USSe (No. 62); MACE-MPA-0 (machine-learned potential); energy of formation -1.30 eV per atom
CaIn2Ge2 (No. 164), (11-20) surface plane, 6.6 Å thick film; r²SCAN; mean distance to the nearest neighbour 2.802 Å; distance between the film's outermost nuclei 5.036 Å; shortest distance between two atoms 2.728 Å
RhAgTe4 (P2/m), (100) surface, 5.1 Å film; PBEsol; surface energy 0.39 J/m²
Pt9Pd2Au (P4/mmm); HSE06; density of states within about 0.4 eV of the Fermi level 1.059 states/eV per atom